Crystal  System  Functional  Remark  ΔE_removal at the most favorable site found, with any ligands drawn from the surface [eV]
initially bare diamond(100), with symmetric dimers (2×1), after adsorbing 1.0 HCl per nm²  removal of one surface atom as CCl(g), 1.01 nm² cell  RPBE//r²SCAN+rVV10  not checked against measurements; an upper bound; its electronic state is in doubt; r2SCAN+rVV10's magnetism here may be an artefact  7.72
Ge(100)-(2×1), with one H on each dimer atom, after replacing 3.1 H per nm² by Cl  removal of one surface atom as GeCl2(g), 1.28 nm² cell  HSE06//r²SCAN+rVV10  not checked against measurements; an upper bound  3.72
initially bare a-InGaZnO4 with 7.7 HCl adsorbed per nm²  removal of one surface atom as InCl3(g), 1.16 nm² cell  r²SCAN+rVV10  not checked against measurements; a rebuilt layer, which a real surface needn't reach; an upper bound; one patch of a glass that a learned potential made  4.39
H-terminated 4H-SiC(000-1) (one H per top C atom) after adsorption of 6.1 O per nm²  removal of one surface atom as CO2(g), 0.98 nm² cell  HSE06//r²SCAN+rVV10  not checked against measurements; a rebuilt layer, which a real surface needn't reach; an upper bound; on the hexagonally stacked one of this polytype's two terraces; this coverage is unstable against its neighbours, or a lower structure was missed  -0.41
Si(111)(2×2) + 15.6 Br/nm², adsorbed on the bare adatom–rest-atom surface  removal of one surface atom as SiBr2(g), 1.53 nm² cell  rev-vdW-DF2//r²SCAN+rVV10  not checked against measurements; a rebuilt layer, which a real surface needn't reach; an upper bound  1.67
GaN (10-10) surface, bare before adsorption, with 8.1 × 10¹⁴ Cl atoms/cm² adsorbed  removal of one surface atom as GaCl3(g), 0.99 nm² cell  rev-vdW-DF2//r²SCAN+rVV10  not checked against measurements; a rebuilt layer, which a real surface needn't reach; an upper bound  2.67
GaAs (110) surface, bare before adsorption, with 8.9 × 10¹⁴ Br atoms/cm² adsorbed  removal of one surface atom as AsBr3(g), 1.35 nm² cell  r²SCAN+rVV10  not checked against measurements; a rebuilt layer, which a real surface needn't reach; an upper bound  3.53
O-adsorbed Nb(110) (θ = 3.3 O/nm², initially adsorbate-free surface)  removal of one surface atom as Nb(g), 0.92 nm² cell  RPBE//r²SCAN+rVV10  not checked against measurements; an upper bound  7.59